gaseous Zn(OiPr), name: isopropoxozinc / ωB97M-V without VV10//ωB97X-D3(BJ) / magnitude of the dipole moment: 1.33 D
gaseous Hf(OH)2, name: dihydroxohafnium / ωB97M-V without VV10//ωB97X-D3(BJ) / magnitude of the dipole moment: 1.70 D
gaseous [LaCl3]2 / PBE0-D3(BJ) / magnitude of the dipole moment: 0.00 D / HOMO eigenvalue: -9.09 eV / theoretical ε_LUMO − ε_HOMO: 6.52 eV / vibrational zero-point energy: 16.0 kJ/mol / standard entropy S° at 298 K: 531 J/(mol K) / calculated harmonic wavenumber of the strongest IR absorption band: 332 cm⁻¹
gaseous Cu(nacnac)(NH3), nacnac: N,N'-dimethyl-2,4-pentanediiminato / PBE0-D3(BJ) / magnitude of the dipole moment: 4.64 D / HOMO eigenvalue: -4.50 eV / theoretical ε_LUMO − ε_HOMO: 3.69 eV / vibrational zero-point energy: 606.5 kJ/mol / standard entropy S° at 298 K: 518 J/(mol K) / calculated harmonic wavenumber of the strongest IR absorption band: 1541 cm⁻¹
gaseous Ru(OC6H5)(dmpd), dmpd: 2,4-dimethylpentadienyl / ωB97X-D3(BJ) / permanent electric dipole moment (μ): 3.59 D
isolated system of one neutral titanium atom and one neutral tungsten atom, lowest-lying state found, taken as positive with the positive pole at W / scalar-relativistic r2SCAN / permanent dipole moment (PDM) at R = 0.3 Å: 0.15 D / permanent dipole moment (PDM) at R = 0.35 Å: 3.46 D / permanent dipole moment (PDM) at R = 0.4 Å: 1.84 D / permanent dipole moment (PDM) at R = 0.45 Å: -0.64 D / permanent dipole moment (PDM) at R = 0.5 Å: -2.64 D / permanent dipole moment (PDM) at R = 0.6 Å: -3.17 D
isolated system of one neutral neon atom and one neutral niobium atom, lowest-lying state found, taken as positive with the positive pole at Nb / scalar-relativistic r2SCAN / permanent dipole moment (PDM) at R = 0.5 Å: -4.10 D / permanent dipole moment (PDM) at R = 0.6 Å: 0.66 D / permanent dipole moment (PDM) at R = 0.7 Å: 0.94 D / permanent dipole moment (PDM) at R = 0.8 Å: 0.12 D / permanent dipole moment (PDM) at R = 0.9 Å: -1.05 D / permanent dipole moment (PDM) at R = 1 Å: -1.75 D
gaseous SeMe(NCO), name: (isocyanato)(methyl)selenium / ωB97M-V without VV10//ωB97X-D3(BJ) / magnitude of the dipole moment: 3.18 D
gaseous In(OAc)3, name: tris(acetato)indium / ωB97M-V without VV10//ωB97X-D3(BJ) / magnitude of the dipole moment: 0.15 D
gaseous Ru(CO)3(N2), name: tricarbonyl(dinitrogen)ruthenium / ωB97M-V without VV10//ωB97X-D3(BJ) / magnitude of the dipole moment: 2.30 D
gaseous SiH(OMe), name: hydrido(methoxo)silicon / ωB97M-V without VV10//ωB97X-D3(BJ) / magnitude of the dipole moment: 1.52 D
gaseous SnMe3(OiPr) / PBE0-D3(BJ) / magnitude of the dipole moment: 1.85 D / HOMO eigenvalue: -6.96 eV / theoretical ε_LUMO − ε_HOMO: 6.53 eV / vibrational zero-point energy: 539.4 kJ/mol / standard entropy S° at 298 K: 499 J/(mol K) / calculated harmonic wavenumber of the strongest IR absorption band: 778 cm⁻¹